CoMn4O8 (R-3m, No. 166) by r2SCAN+U → shortest Mn–O distance 1.91 Å, shortest Co–O distance 2.07 Å
BaSrAg (C2/m) by r²SCAN → formation energy -0.16 eV/atom
SrAu2(SO4)4 (C2/c, No. 15) by r2SCAN shifted to the HSE06 gap → threshold energy for direct absorption of 1 per micrometer 3.73 eV, calculated absorption threshold measured from the band-gap energy 0.22 eV, threshold energy for direct absorption of 10 per micrometer 4.10 eV, direct absorption coefficient at 589 nm 0.00 per μm, theoretical maximum power conversion efficiency of a 0.5 μm thick solar cell from direct absorption 0.5 %
MnNi9Ga2 (P4/mmm, No. 123) by r2SCAN+SOC → spin magnetisation 0.65 T
BaSiH6 (R-3m, No. 166) by r²SCAN → in-plane (ab) hole effective mass 0.98 m_e, m_h* along c 1.0 m_e
Cr2TiO8 (C2/c, No. 15) by HSE06 → calculated E_g 3.70 eV
K2As (R-3m, No. 166) by r2SCAN+rVV10 → in-plane (ab) hole effective mass 3.4 m_e, m_h* along c 2.6 m_e
Pd4Pt4Ag (I4/mmm, No. 139) by r²SCAN → average volume of palladium atoms by Bader partitioning 14.5 Å^3, average volume of platinum atoms by Bader partitioning 16.3 Å^3, average volume of silver atoms by Bader partitioning 14.2 Å^3
InV2O6 (P-1) by r2SCAN+U → 2p orbital population per O atom (occupied states) 4.8, centroid of the occupied O 2p PDOS (E_VBM = 0) -4.07 eV
C16H16Cl2GaNO3 (P-1, No. 2) by r2SCAN+rVV10 → 4p orbital population per Ga atom (occupied states) 0.9, centroid of the occupied Ga 4p PDOS (E_VBM = 0) -4.83 eV, 2p orbital population per C atom (occupied states) 2.7, centroid of the occupied C 2p PDOS (E_VBM = 0) -5.38 eV, 2p orbital population per O atom (occupied states) 4.5, centroid of the occupied O 2p PDOS (E_VBM = 0) -4.67 eV
Ga2AsSe4 (P4/nnc, No. 126) by r2SCAN+rVV10 → V_zz at the As nucleus -16.9 ×10²¹ V/m², electric field gradient asymmetry η at the arsenic nucleus 0.00, As quadrupolar coupling constant C_Q (absolute value) 127 MHz, highest As NQR frequency 63.4 MHz, V_zz at the Se nucleus -12.0 ×10²¹ V/m², electric field gradient asymmetry η at the selenium nucleus 0.39
Sc11Cu4Al9 (Cmmm) by r²SCAN → width of the hyperbolic frequency range 0.00 eV, mean imaginary part of the interband dielectric function from 800 to 2500 nm 35
CsLiYBr5 (C2/c, No. 15) by r2SCAN+rVV10 → calculated minimum direct band gap 4.45 eV
RbLi2PbF5 (P4/mmm, No. 123) by r²SCAN → shortest Li–F distance 1.82 Å, shortest Pb–F distance 2.54 Å, shortest Rb–F distance 2.83 Å
Sr6P2NBr3 (C2/m) by r2SCAN+rVV10 → m_e* 0.54 m_e
Hf6CoAl2 (P-62m) by r²SCAN → bulk resistivity times mean free path along the axis where the product is largest 28.8 ×10⁻¹⁶ Ω m²
Na4Ca2GeAs4 (Cc, No. 9) by r2SCAN+rVV10 → V_zz at the Ge nucleus -2.41 ×10²¹ V/m², electric field gradient asymmetry η at the germanium nucleus 0.80, Ge quadrupolar coupling constant C_Q (absolute value) 11.4 MHz, highest Ge NQR frequency 1.80 MHz
Rh3Ir (I4/mmm, No. 139) by r²SCAN → ⟨q_Bader⟩(Rh) 0.05 e, ⟨q_Bader⟩(Ir) -0.16 e
CsBiCdCl6 (P312, No. 149) by r2SCAN+rVV10 → electron DOS mass m_de 2.7 m_e, effective conduction band density of states (300 K) 1.1e+20 cm^-3, energy separation between the two lowest conduction bands 0.19 eV, effective mass (holes) 31 m_e, density-of-states mass m_d* for holes 20 m_e, N_v at 300 K 2.3e+21 cm^-3
ZrTiMoRh (P4mm, No. 99) by r²SCAN → average volume of zirconium atoms by Bader partitioning 13.7 Å^3, average volume of titanium atoms by Bader partitioning 10.4 Å^3, average volume of molybdenum atoms by Bader partitioning 20.9 Å^3, average volume of rhodium atoms by Bader partitioning 21.5 Å^3
AgCd3Br8 (C2/m, No. 12) by r2SCAN+rVV10 → D(E_F) 0.14 per eV per atom
La2Cu2O5 (P-1, No. 2) by r²SCAN → electron DOS mass m_de 8.3 m_e, effective conduction band density of states (300 K) 6e+20 cm^-3, energy offset of the next same-spin conduction band 0.00 eV, effective mass (holes) 3.8 m_e, density-of-states mass m_d* for holes 5.2 m_e, N_v at 300 K 3e+20 cm^-3
CaAuZn (Pnma, No. 62) by r²SCAN → bulk resistivity times mean free path along the axis where the product is largest 17.8 ×10⁻¹⁶ Ω m²
YIn3Te4 (R-3m, No. 166) by HSE06 → calculated band-gap energy (incl. SOC) 0.00 eV